Simulation summary

LaPO4 (P21/c), (110) surface, against: GaN / r²SCAN / semilocal ionisation energy 7.45 eV / semilocal electron affinity 2.06 eV
ZrTiMoO7 (P21/c), (100) surface / r²SCAN+rVV10 / semilocal ionisation energy 8.81 eV / semilocal electron affinity 5.90 eV
Ca3Mn2(CN2)5 (C2/m), (51-1) surface, against: CdTe / r²SCAN+rVV10 / semilocal ionisation energy 4.15 eV / semilocal electron affinity 1.45 eV
TiSi6(BH4)4F24 (C2, No. 5), (100) surface / r²SCAN+rVV10 / semilocal ionisation energy 7.82 eV / semilocal electron affinity 4.12 eV
Mg4MnTe5 (I-4), (210) surface, against: CdTe / r²SCAN+rVV10 / semilocal ionisation energy 5.78 eV / semilocal electron affinity 3.49 eV
MgBeSc2O5 (Pbam, No. 55), (201) surface / r²SCAN / semilocal ionisation energy 6.23 eV / semilocal electron affinity 1.59 eV
Mg2Ga4O2S5Cl2 (P-3m1, No. 164), (0001) surface, against: water / r²SCAN+rVV10 / semilocal ionisation energy 8.58 eV / semilocal electron affinity 7.51 eV
Cs2LuMg2ScSe6 (P21/c), (100) surface / r²SCAN+rVV10 / semilocal ionisation energy 3.36 eV / semilocal electron affinity 1.00 eV
HgSO3F2 (P21/c, No. 14), (100) surface / r²SCAN+rVV10 / semilocal ionisation energy 8.40 eV / semilocal electron affinity 6.24 eV
Li7BiGa4O12 (Pmn21, No. 31), (010) surface / r²SCAN+rVV10 / semilocal ionisation energy 6.51 eV / semilocal electron affinity 4.46 eV
BaTh2(CN2)2N2 (R-3m, No. 166), (01-15) surface / r²SCAN / semilocal ionisation energy 3.64 eV / semilocal electron affinity 1.33 eV
Sr2Bi2O7 (Imma, No. 74), (001) surface, against: TiO2 / r²SCAN+rVV10 / semilocal ionisation energy 5.86 eV / semilocal electron affinity 5.05 eV
HgZn5O6 (P31m, No. 157), (10-10) surface / r²SCAN+rVV10 / semilocal ionisation energy 6.03 eV / semilocal electron affinity 5.71 eV
wolframite-type NiMoO4, (010) surface / r²SCAN+U+rVV10 (remark: about 1.0 eV more on a face of like energy) / semilocal ionisation energy 6.76 eV / semilocal electron affinity 4.33 eV
Na3BiO4 (P2/c, No. 13), (10-1) surface, against: water / r²SCAN+rVV10 / semilocal ionisation energy 5.60 eV / semilocal electron affinity 3.95 eV
NaSrTeF (P4/nmm, No. 129), (001) surface / r²SCAN / semilocal ionisation energy 3.87 eV / semilocal electron affinity 0.96 eV
Cd(OH)Cl (R3m, No. 160), (11-20) surface, against: Si / r²SCAN+rVV10 / semilocal ionisation energy 7.33 eV / semilocal electron affinity 4.26 eV
Na2Ba3O4 (P-3m1, No. 164), (0001) surface / r²SCAN+rVV10 (remark: the crystal distorts in a learned potential) / semilocal ionisation energy 2.45 eV / semilocal electron affinity -0.73 eV
Ra2VO2N2H (Pnma), (001) surface / r²SCAN+rVV10 / semilocal ionisation energy 3.70 eV / semilocal electron affinity 0.34 eV
HgAl2SiSe4S2 (P-4, No. 81), (001) surface / r²SCAN+rVV10 / semilocal ionisation energy 6.38 eV / semilocal electron affinity 4.68 eV
Mn4O4(HF)2(H5O2)(OH)4F5 (P-1, No. 2), (001) surface / r²SCAN+rVV10 (remark: from the mean of two faces 0.4 eV apart) / semilocal ionisation energy 7.73 eV / semilocal electron affinity 6.54 eV
Li2HgBr4 (Fd-3m, No. 227), (100) surface / r²SCAN+rVV10 / semilocal ionisation energy 7.48 eV / semilocal electron affinity 5.32 eV
ZnNiO3 (R-3, No. 148), (0001) surface, atoms: as cut / r²SCAN+rVV10 / semilocal ionisation energy 4.46 eV / semilocal electron affinity 3.22 eV
PbZn(BO3)2 (P21/c, No. 14), (100) surface / r²SCAN+rVV10 / semilocal ionisation energy 7.53 eV / semilocal electron affinity 6.17 eV
RbLiSc2O4 (P63/mmc, No. 194), (0001) surface / r²SCAN+rVV10 / semilocal ionisation energy 1.23 eV / semilocal electron affinity -2.87 eV
NdInO3 (Pnma, No. 62), (100) surface, against: InP / r²SCAN (remark: about 0.5 eV less on a face of like energy; 4f levels left out) / semilocal ionisation energy 6.20 eV / semilocal electron affinity 2.79 eV
AlTi4Ge2AsO16 (Pmma, No. 51), (001) surface, against: water / r²SCAN+rVV10 / semilocal ionisation energy 7.92 eV / semilocal electron affinity 6.28 eV
InNHF (Pmn21, No. 31), (120) surface / r²SCAN+rVV10 (remark: a learned potential puts a cut that couldn't be used 0.19 J/m² lower) / semilocal ionisation energy 6.51 eV / semilocal electron affinity 5.00 eV
rhombohedral perovskite LaAlO3, (11-20) surface / r²SCAN+rVV10 (remark: about 1.3 eV less on a face of like energy) / semilocal ionisation energy 6.84 eV / semilocal electron affinity 2.50 eV
MgGeTeO6 (P-31c, No. 163), (0001) surface / r²SCAN+rVV10 / semilocal ionisation energy 7.16 eV / semilocal electron affinity 3.61 eV
AlPO4 (P-1, No. 2), (001) surface / r²SCAN+rVV10 / semilocal ionisation energy 8.64 eV / semilocal electron affinity 2.46 eV
KGaTe2 (C2/c, No. 15), (001) surface, against: water / r²SCAN+rVV10 / semilocal ionisation energy 4.80 eV / semilocal electron affinity 3.14 eV